Q: What does PBEsol ΔSCF on r2SCAN geometries give for the (Vac<sub>O</sub> + Vac<sub>In</sub>) complex in bixbyite In<sub>2</sub>O<sub>3</sub> (space group Ia-3) (charge -1, on the In site with 6 O at 2.13 to 2.23 Å, atom: In with 6 O at 2.07 to 2.28 Å, 3.3 Å from the defect) (remark: such values missed their lab check, which had only other elements)?
A: The ΔE<sub>B</sub>(In 3d) relative to the same site in the perfect lattice is -0.75 eV and the In 3d BE shift referenced to the mean over In sites in the pristine host is -0.79 eV.

Q: What does HSE06 ΔSCF on r2SCAN geometries give for an In atom (neighbours O at 2.09, 2.11, 2.11, 2.16 and 2.39 Å; nearest metal Zn at 3.13 Å; 3.92 Å from the defect) at interstitial H (charge +1; as a hydroxyl; nearest metals Zn at 2.3 Å, Ga at 2.4 Å, Zn at 2.4 Å, In at 2.6 Å and Zn at 2.7 Å) in a-InGaZnO<sub>4</sub> obtained at a quenching rate of 3 K ps⁻¹ (remark: not checked against measurements; a learned potential made the glass; without the cell's charged background, about 0.2 eV higher per unit of positive charge)?
A: The ΔE<sub>B</sub>(In 3d) with respect to the pristine-film In average is 0.37 eV.

Q: What does HSE06 ΔSCF on r2SCAN geometries give for an In atom (with a share of the trapped electrons; neighbours O at 2.19, 2.29, 2.36 and 2.45 Å; nearest metal Zn at 2.55 Å; 2.69 Å from the defect) at interstitial H (charge -1; as a hydroxyl; nearest metals Zn at 2.5 Å, In at 2.7 Å, Ga at 2.7 Å, Ga at 2.9 Å and Ga at 3.0 Å) in amorphous In-Ga-Zn-O (In:Ga:Zn = 2:1:2) (remark: not checked against measurements; a learned potential made the glass; it may ionize in a larger cell; metals trap two of the electrons, and in HSE06 such forms are almost never as stable as charge +1; includes a lasting rearrangement of the glass; without the cell's charged background, about 0.2 eV higher per unit of positive charge)?
A: The ΔE<sub>B</sub>(In 3d) with respect to the pristine-film In average is -0.66 eV.

Task: estimate the HSE06 ΔSCF on r2SCAN geometries result for an In atom (neighbours O at 2.05, 2.13, 2.26, 2.28 and 2.40 Å; H at 1.83 Å; nearest metal Ga at 3.05 Å; 1.83 Å from the defect) at an O vacancy holding one H (charge +1; as H on metal; the missing O was bonded to 3 In and 1 Zn; nearest metals In at 1.9 Å, In at 2.2 Å, In at 2.3 Å, Ga at 3.5 Å and Zn at 3.5 Å) in amorphous In-Ga-Zn-O (In:Ga:Zn = 2:1:1) (remark: not checked against measurements; a learned potential made the glass; includes a lasting rearrangement of the glass; without the cell's charged background, about 0.2 eV higher per unit of positive charge).
Answer: ΔE<sub>B</sub>(In 3d) with respect to the pristine-film In average 0.19 eV

Task: estimate the r2SCAN ΔSCF result for an In atom (neighbours O at 2.09, 2.14, 2.23, 2.28 and 2.29 Å; H at 2.02 Å; nearest metal Zn at 3.14 Å; 2.02 Å from the defect) at an O vacancy holding one H (charge +1; as H on metal; the missing O was bonded to 3 In and 1 Ga; nearest metals In at 2.2 Å, In at 2.2 Å, In at 2.3 Å, Ga at 2.4 Å and In at 3.1 Å) in amorphous In-Ga-Zn-O (In:Ga:Zn = 4:1:1) (remark: not checked against measurements; a learned potential made the glass; without the cell's charged background, about 0.2 eV higher per unit of positive charge).
Answer: ΔE<sub>B</sub>(In 3d) with respect to the pristine-film In average 0.14 eV

Task: estimate the HSE06 ΔSCF on r2SCAN geometries result for an In atom (neighbours O at 2.10, 2.14, 2.16, 2.18, 2.19 and 2.27 Å; nearest metal Ga at 3.10 Å; 3.06 Å from the defect) at interstitial H (charge +1; as a hydroxyl; nearest metals Ga at 2.4 Å, Ga at 2.5 Å, In at 2.6 Å, In at 2.9 Å and In at 3.1 Å) in a-In-Ga-O (cation ratio In:Ga = 1:2) (remark: not checked against measurements; a learned potential made the glass; without the cell's charged background, about 0.2 eV higher per unit of positive charge).
Answer: ΔE<sub>B</sub>(In 3d) with respect to the pristine-film In average -0.14 eV

Task: estimate the r2SCAN ΔSCF result for an In atom (with a share of the trapped electrons; neighbours O at 2.08, 2.24 and 2.26 Å; nearest metal In at 2.93 Å; 1.35 Å from the defect) at an O vacancy (charge 0; the missing O was bonded to 3 In; nearest metals In at 1.3 Å, In at 2.2 Å, In at 3.0 Å, Zn at 3.3 Å and In at 3.3 Å) in amorphous In-Ga-Zn-O (In:Ga:Zn = 5:1:6) (remark: not checked against measurements; a learned potential made the glass; includes a lasting rearrangement of the glass).
Answer: ΔE<sub>B</sub>(In 3d) with respect to the pristine-film In average -0.34 eV